Computed values

compound; space group; case; theory; remark; result
CdI2-type SiS2; -; +2.25% shear deformation between [0001] and [1-100]; HSE06+D3; -; "calculated lowest direct bandgap 2.881 eV; strain energy per atom 0.169 meV atom⁻¹; τ 0.123 GPa"
Mn2Co4AlGe; R-3m, rhombohedral; -; PET-OMat-S (machine-learned potential); without LO-TO splitting; highest Γ-point phonon frequency 342 cm^-1
C7H5NS5; P-1; -; rVV10; -; cell volume per atom 13.7 Å³/atom
Ba2CrNbO6; Fm-3m, cubic; +0.8% axial strain in the [111] direction; DFT (PBEsol); not the ground state; me* 0.57 mₑ